{"formula": "TiNbNi2", "sg": "P21/c", "xc": "r²SCAN", "ρ [g/cm^3]": 7.83, "decomposition energy ΔE_d (compound minus competing phases) [meV per atom]": 17, "atomization energy per atom [eV atom⁻¹]": 5.42, "density of states at the Fermi level [per eV per atom]": 0.90}
{"formula": "silver rhodium hafnium oxide (Ag3RhHfO5)", "sg": "Cc", "xc": "r²SCAN", "ρ [g/cm^3]": 8.14, "decomposition energy ΔE_d (compound minus competing phases) [meV per atom]": 46, "atomization energy per atom [eV atom⁻¹]": 4.89}